{"formula": "orthorhombic FeCo6Ni5", "sg": "Immm", "xc": "MEAM (force field)", "average volume per atom [Å³ per atom]": 11.1}
{"formula": "(110)-oriented tetragonal Ba5Sr4Mg surface", "sg": "P4/mmm", "case": "9.2 Å thick", "xc": "PBEsol", "E_vac − E_F [eV]": 2.50}
{"formula": "rhombohedral MgCd6Se3Te4", "sg": "R3m", "case": "Bi(Cd) (site 5 of 6), 1-in-18 replacement", "xc": "r2SCAN", "total magnetic moment per cell [Bohr magnetons]": 0.964, "largest local magnetic moment (spin contribution) [Bohr magnetons]": 0.365}
{"formula": "V5W2Cr", "sg": "I4/mmm", "case": "(100) surface, 8.5 Å film", "xc": "HSE06", "remark": "doubtful: it includes the strain energy of another functional's geometry", "E_surf [J m⁻²]": 3.03}
{"formula": "(001)-oriented monoclinic RhNbO4 surface", "sg": "P2/c", "case": "5.1 Å thick", "xc": "r²SCAN+D3(BJ)", "computed lowest direct band-gap energy E_dir [eV]": 1.033}
{"formula": "tetragonal CrAg3S4", "sg": "I-42m", "xc": "r2SCAN", "D(E) averaged from about 0.4 eV below to about 0.4 eV above E_F [states/eV per atom]": 0.395, "spin polarization P close to the Fermi level [%]": 62.09, "largest local magnetic moment (spin contribution) [Bohr magnetons]": 1.589}
{"formula": "hexagonal Hf6GeAs2", "sg": "P-62m", "xc": "PET-OMat-S (machine-learned potential)", "formation energy per atom [eV/atom]": -0.68}
{"formula": "Cs2RuCl6", "sg": "Fm-3m", "case": "Sr substituting for Cs, 1 in 8", "xc": "r2SCAN", "total magnetic moment per cell [Bohr magnetons]": 7}
{"formula": "tetragonal Co4Ga3Ge", "sg": "P4/mmm", "xc": "HSE12", "net magnetization [Bohr magnetons per atom]": 0.52}
{"formula": "(110)-oriented monoclinic MoAs2 surface", "sg": "C2/m", "case": "12.1 Å thick", "xc": "HSE06", "computed band-gap energy [eV]": 0.00, "measured": "bulk MoAs2 (C2/m): band gap = 0 eV (a metal, no gap)"}
{"formula": "Sc3Al3N2O6", "sg": "C2/m", "case": "neutral Sc vacancy (6-fold site), 28-atom cell, from the pure elements", "xc": "r2SCAN", "E_form [eV]": 10.01}
{"formula": "CaO3", "case": "(010) film, about 9 Å thick, with S for the outermost O", "xc": "LDA", "computed band-gap energy [eV]": 2.01}
{"formula": "(110)-oriented tetragonal Zr2CrZn surface", "sg": "P4/mmm", "case": "6.9 Å thick", "xc": "r²SCAN+rVV10", "remark": "doubtful: the reference from which the result counts may be unsound", "E_surf [J m⁻²]": 1.68}
{"formula": "tetragonal HfCo2B2", "sg": "I4/mmm", "case": "Rh(Co), dopant: Rh, 10%", "xc": "r2SCAN", "lattice parameter a [Å]": 3.467, "c lattice constant [Å]": 8.494, "average bond length at the dopant site (4 nearest neighbors) [Å]": 2.142, "ΔV_atom/V_atom [%]": 2.059}
{"formula": "orthorhombic HfRh6Al5", "sg": "Cmmm", "xc": "SevenNet-0 (machine-learned potential)", "average volume per atom [Å³ per atom]": 14.2}
{"formula": "cubic Y2NiZn", "sg": "Fm-3m", "xc": "vdW-DF2", "B_0 [GPa]": 66}
{"formula": "(10-10)-oriented hexagonal Sr5Mg surface", "sg": "P-62m", "case": "18.2 Å thick", "xc": "TM", "remark": "doubtful: it includes the strain energy of another functional's geometry", "E_surf [J m⁻²]": 0.50}
{"formula": "(101)-oriented tetragonal TaCu surface", "sg": "P4/nmm", "case": "10.4 Å thick", "xc": "HSE03", "D(E) averaged from about 0.2 eV below to about 0.2 eV above E_F [states/eV per atom]": 0.685}
{"formula": "orthorhombic Y2Ga4ScAlN8", "sg": "Amm2", "xc": "HSE06", "strong-absorption onset (α = 10 μm⁻¹) [eV]": 4.242, "reflectance R at λ = 589 nm [%]": 16.62, "real refractive index (589 nm)": 2.377, "k at 589 nm": 0.000, "real refractive index (193 nm)": 2.710, "k at 193 nm": 1.541}
{"formula": "(11-20)-oriented rhombohedral RbGdO2 surface", "sg": "R-3m", "case": "7.0 Å thick", "xc": "PBEsol", "net magnetization [Bohr magnetons per atom]": 1.75}
{"formula": "triclinic Cs3SnPSe7", "sg": "P-1", "xc": "r2SCAN", "computed largest spacing between adjacent energy levels near the Fermi level [eV]": 1.811, "computed HOMO-LUMO gap [eV]": 1.811, "measured": "band gap = 2.09 eV (triclinic)"}
{"formula": "CaCuAs", "sg": "P-6m2", "case": "neutral As vacancy, 24-atom cell", "xc": "r2SCAN", "average outward displacement of the defect's nearest neighbors [Å]": 0.107, "displacement d_max of the most displaced host atom [Å]": 0.107}
{"formula": "monoclinic Mn3CrCo4Ge4", "sg": "C2/m", "xc": "PET-OMat-S (machine-learned potential)", "B_0 [GPa]": 148}
{"formula": "triclinic CuWO4", "case": "Mn(Cu), 1-in-4 replacement", "xc": "r²SCAN+rVV10", "remark": "not the ground state; doubtful: the moment doesn't fit the electron count, so bands are partly filled on this k-mesh", "total magnetic moment per cell [Bohr magnetons]": 6.636, "largest local magnetic moment (spin contribution) [Bohr magnetons]": 3.695}
{"formula": "rhombohedral Ti2Pd2Sn", "sg": "R-3m", "xc": "PBEsol", "net magnetization [Bohr magnetons per atom]": 0.29}
{"formula": "MgAl2B6", "case": "(10-10) surface slab, approximately 14 Å in thickness, {11-20}-oriented in the parent hexagonal frame, tin in place of the outermost aluminum", "xc": "r2SCAN", "remark": "doubtful", "E_vac − E_F [eV]": 3.83}
{"formula": "La5Ag4Cu", "sg": "P4/mmm", "case": "(101) surface, 3.6 Å film", "xc": "HSE06", "remark": "doubtful: it includes the strain energy of another functional's geometry", "E_surf [J m⁻²]": 1.03}
{"formula": "2H Cu3Al martensite", "case": "Mg(Al), 1-in-8 replacement", "xc": "r²SCAN+SOC", "D(E) averaged from about 0.4 eV below to about 0.4 eV above E_F [states/eV per atom]": 0.295}
{"formula": "hexagonal Ga4Se3S", "sg": "P-6m2", "case": "neutral V(Se) (site 1 of 3), 48 atoms per supercell, pure elements as reference", "xc": "r²SCAN+D3(BJ)", "E_form [eV]": 3.11}
{"formula": "monoclinic Ti8Nb2C7N", "sg": "Pm", "case": "mid pair", "xc": "HSE06", "remark": "doubtful: it includes the strain energy of another functional's geometry", "pair interaction energy (negative = attractive) [eV]": 0.019}
{"formula": "monoclinic Sr2Ga3", "sg": "C2/c", "xc": "r²SCAN+D3(BJ)", "D(E) averaged from about 0.4 eV below to about 0.4 eV above E_F [states/eV per atom]": 0.533}
{"formula": "Ca3Au4Zn7", "sg": "P-1", "case": "neutral Zn vacancy (next to 4 Au, 4 Ca and 3 Zn), 28-atom cell", "xc": "HSE06", "D(E) averaged from about 0.4 eV below to about 0.4 eV above E_F [states/eV per atom]": 0.346}